Simulation summary

Task: estimate the r2SCAN+rVV10 result for initially bare tetragonal SrTiO3(001), SrO-ended, after replacing 2.5 O per nm² by S (1.21 nm² cell) (remark: from a provisional projection).
Answer: avg. S–Ti ICOHP, added S bonded to 4 Sr and 1 Ti -1.83 eV, mean S-Ti bond order ICOBI for added S bonded to 4 Sr and 1 Ti 0.39, mean ICOHP(S–Sr) for added S with 4 Sr and 1 Ti neighbours -1.18 eV and mean ICOBI bond order per S–Sr bond for added S bonded to 4 Sr and 1 Ti 0.19